Simulation summary

bare monoclinic HfO2(001), surface Hf atom (bonded to 5 O, and to Cl of the adsorbate; 0.9 Å below the adsorbate-free surface's top heavy atom) beside intact adsorbed Si2Cl6, coverage 0.95 per nm² by HSE06 ΔSCF on r²SCAN+rVV10 geometries (remark: its lab check passed, but had no case like this; the surface is metastable, as it has a lower form; its calibration, in a metal, may not carry over; at best metastable, as a reacted form is lower; less sure for a transition metal in a compound) => BE(Hf 4f7/2) relative to E_vac of the surface prior to adsorption (single-line experimental calibration) 22.28 eV